First-principles data

At the r²SCAN+U level, CoBaTeO₆ (C2, No. 5) shows a F_vib including zero-point energy at 50 K of 70 meV/atom, a F_vib including zero-point energy at 100 K of 68 meV/atom, a F_vib including zero-point energy at 200 K of 59 meV/atom, a F_vib including zero-point energy at 298 K of 42 meV/atom, a F_vib including zero-point energy at 600 K of -44 meV/atom and a F_vib including zero-point energy at 1000 K of -212 meV/atom.
At the r2SCAN level, YSr₂SbO₆ (P2₁/c, No. 14) shows a per-axis rms displacement of Sr atoms from equilibrium at 298 K of 0.086 Å, a per-axis rms displacement of Y atoms from equilibrium at 298 K of 0.061 Å, a per-axis rms displacement of Sb atoms from equilibrium at 298 K of 0.052 Å and a per-axis rms displacement of O atoms from equilibrium at 298 K of 0.089 Å.